First-principles data

| crystal | space group | case | theory | remark | result |
|---|---|---|---|---|---|
| Mo3Si | Pm-3n | vacancy-mediated migration of Mn, replacing molybdenum, with a molybdenum-site vacancy as its partner | r2SCAN | - | Bader charge on Mn at the saddle point 0.15 e; Mn magnetic moment at the saddle point 2.43 Bohr magnetons; transition-state relaxation volume -5.9 Å^3; d_min(Mn-Mo) at the TS 2.41 Å; d_min(Mn-Si) at the TS 2.51 Å |
| Cu | Fm-3m | brittle cleavage along a (100) sheet of Mn solutes occupying Cu lattice sites, Mn coverage 3.92 atoms nm⁻² or 1 per 4 primitive 1×1 cells, no net cell charge, cleavage through a 1.79 Å interlayer gap, Mn on the relaxed free surface after separation | r2SCAN | - | net Bader charge of manganese 0.68 e; minimum Mn-Cu distance 2.543 Å; Mn height above the topmost host atom 0.24 Å; μ(Mn) 4.13 Bohr magnetons |
| TiB2 | P6/mmm | Mn on Ti's site | r2SCAN | - | net Bader charge of manganese 1.01 e; μ(Mn) 3.21 Bohr magnetons; trace of the relaxation volume tensor -0.3 Å^3; minimum Mn-B distance 2.37 Å; minimum Mn-Ti distance 3.02 Å |
| excess Mn atom in non-crystalline Si3N4 | - | total cell charge +1, mean over cells of the lowest-energy site | r2SCAN | a learned potential made the glass; the guest binds to a flaw of the glass in some cells | Mn Bader charge 1.29 e; total spin moment of the cell 4 Bohr magnetons |
| NbB2 | P6/mmm | Mn on the B site | r2SCAN | - | net Bader charge of manganese -0.41 e; μ(Mn) 0 Bohr magnetons; trace of the relaxation volume tensor 8.0 Å^3; minimum Mn-B distance 1.91 Å |